6H-SiC (space group P63mc) by HSE06 => theoretical energy gap 2.9 eV; vs lab value: band gap 3.0 eV (6H, 298 K)
C3 Cd1 N6 Zn2 (space group F222) by r2SCAN => formation energy from the elements -0.1 eV per atom